DFT results

[r²SCAN+rVV10] AgN2HO6 (space group #15): effective electron mass at 13° to the a* axis = 3.6 m₀, electron effective mass me* along the b direction = 7.1 m₀, effective mass mn* for electrons 13° away from the c axis = 19 m₀